- a-Ga-Zn-O (cation ratio Ga:Zn = 1:2), Zn atom (bonded to 4 O; 3.66 Å from the defect) at an O vacancy with one H 2.8 Å away (charge -1; as H on metal; the missing O was bonded to 3 Ga; the metals nearest to the vacant site are Ga at 1.5 Å, Ga at 1.6 Å, Ga at 2.5 Å, Zn at 3.3 Å and Zn at 3.7 Å): r2SCAN meta-GGA (remark: such values missed their lab check; a learned potential made the glass; metals trap two of the electrons, and in HSE06 such forms are almost never as stable as charge +1) quadrupole coupling C_Q of ⁶⁷Zn 26.2 MHz, field-gradient asymmetry η 0.80
- amorphous InGaZnO_x (In/Ga/Zn molar ratio 2/1/3), Zn atom (bonded to 4 O; 3.69 Å from the defect) at interstitial H (charge -1; as H on metal; nearest metals In at 1.9 Å, In at 2.5 Å, In at 2.5 Å, Zn at 2.5 Å and Ga at 2.7 Å): HSE06 on r2SCAN geometries (remark: such values missed their lab check; a learned potential made the glass; usually not the lowest form at this charge; the sign means little, as η is near 1) quadrupole coupling C_Q of ⁶⁷Zn -23.0 MHz
- a-In-Zn-O (cation ratio In:Zn = 1:3), Zn atom (bonded to 4 O; 3.85 Å from the defect) at interstitial H (charge -1; as H on metal; nearest metals Zn at 1.6 Å, Zn at 1.7 Å, Zn at 2.8 Å, Zn at 3.1 Å and Zn at 3.2 Å): LAK on r2SCAN geometries (remark: such values missed their lab check; a learned potential made the glass; usually not the lowest form at this charge; includes a lasting rearrangement of the glass; the sign means little, as η is near 1) quadrupole coupling C_Q of ⁶⁷Zn 14.9 MHz
- amorphous Ga-Zn oxide (Ga:Zn = 1:5), Zn atom (bonded to 4 O at 1.97 to 2.02 Å), defect-free, quenched sample 7: r2SCAN with semicore states (remark: such values missed their lab check; a learned potential made the glass) quadrupole coupling C_Q of ⁶⁷Zn 21.0 MHz
- a-In-Zn-O (cation ratio In:Zn = 1:5), Zn atom (bonded to 4 O; 2.70 Å from the defect) at an O vacancy (charge 0; the missing O was bonded to 4 Zn; nearest metals Zn at 1.6 Å, Zn at 1.8 Å, Zn at 1.8 Å, Zn at 2.2 Å and Zn at 2.7 Å): LAK on r2SCAN geometries (remark: such values missed their lab check; a learned potential made the glass; it may ionize in a larger cell) quadrupole coupling C_Q of ⁶⁷Zn 8.3 MHz
- amorphous InGaZnO_x (In/Ga/Zn molar ratio 1/1/2), Zn atom (neighbours O at 1.86, 1.98 and 2.02 Å; H at 1.63 Å; nearest metal Ga at 2.90 Å; 1.63 Å from the defect) at interstitial H (charge -1; as H on metal; nearest metals Zn at 1.6 Å, In at 1.9 Å, Ga at 2.5 Å, Ga at 3.0 Å and Ga at 3.4 Å): r2SCAN meta-GGA (remark: such values missed their lab check; a learned potential made the glass; usually not the lowest form at this charge; includes a lasting rearrangement of the glass; the sign means little, as η is near 1) quadrupole coupling C_Q of ⁶⁷Zn 18.0 MHz, field-gradient asymmetry η 0.90
- a-In-Zn-O (cation ratio In:Zn = 1:2), Zn atom (bonded to 4 O at 1.90 to 1.99 Å) (the lower in coupling of 2 such), defect-free quenched configuration #5: LAK on r2SCAN geometries (remark: such values missed their lab check; a learned potential made the glass) quadrupole coupling C_Q of ⁶⁷Zn 13.4 MHz
- amorphous InGaZnO_x (In/Ga/Zn molar ratio 1/1/4), Zn atom (with a share of the trapped electrons; neighbours O at 1.94 and 2.06 Å; nearest metal Zn at 2.50 Å; 1.07 Å from the defect) at an O vacancy with one H 2.9 Å away (charge -1; as H on metal; the missing O was bonded to 4 Zn; the metals nearest to the vacant site are Zn at 1.1 Å, Zn at 1.6 Å, Zn at 2.2 Å, Zn at 3.2 Å and Zn at 3.3 Å): r2SCAN meta-GGA (remark: such values missed their lab check; a learned potential made the glass; metals trap two of the electrons, and in HSE06 such forms are almost never as stable as charge +1; includes a lasting rearrangement of the glass) quadrupole coupling C_Q of ⁶⁷Zn 39.7 MHz, field-gradient asymmetry η 0.68
- amorphous InGaZnO_x (In/Ga/Zn molar ratio 5/1/6), Zn atom (bonded to 4 O at 1.94 to 2.01 Å), defect-free quenched configuration #7: r2SCAN with semicore states (remark: such values missed their lab check; a learned potential made the glass) quadrupole coupling C_Q of ⁶⁷Zn -11.6 MHz
- amorphous In-Ga-Zn oxide (In:Ga:Zn = 1:2:1), Zn atom (bonded to 4 O at 1.94 to 2.03 Å), defect-free, quenched sample 5: LAK on r2SCAN geometries (remark: such values missed their lab check; a learned potential made the glass) quadrupole coupling C_Q of ⁶⁷Zn 16.8 MHz
- amorphous Ga-Zn oxide (Ga:Zn = 2:1), Zn atom (bonded to 4 O; 3.58 Å from the defect) at interstitial H (charge -1; as H on metal; nearest metals Zn at 1.6 Å, Ga at 1.9 Å, Ga at 2.9 Å, Ga at 2.9 Å and Ga at 3.0 Å): LAK on r2SCAN geometries (remark: such values missed their lab check; a learned potential made the glass; usually not the lowest form at this charge) quadrupole coupling C_Q of ⁶⁷Zn 33.2 MHz
- amorphous InGaZnO_x (In/Ga/Zn molar ratio 1/3/2), Zn atom (bonded to 4 O; 3.92 Å from the defect) at interstitial H (charge -1; as H on metal; nearest metals Ga at 1.8 Å, In at 2.1 Å, Ga at 2.5 Å, Zn at 2.6 Å and Ga at 2.6 Å): r2SCAN meta-GGA (remark: such values missed their lab check; a learned potential made the glass; usually not the lowest form at this charge) quadrupole coupling C_Q of ⁶⁷Zn 28.0 MHz, field-gradient asymmetry η 0.19
- a-Ga-Zn-O (cation ratio Ga:Zn = 1:1), Zn atom (bonded to 5 O at 1.86 to 2.26 Å), defect-free quenched configuration #8: LAK on r2SCAN geometries (remark: such values missed their lab check; a learned potential made the glass; the sign means little, as η is near 1) quadrupole coupling C_Q of ⁶⁷Zn 25.5 MHz